Calculated properties

RPBE predicts that atomic O/Pd(111), clean surface (θ = 0.95 nm⁻²) has a shortest interfacial O-Pd bond, adsorbate O to substrate Pd of 2.00 Å.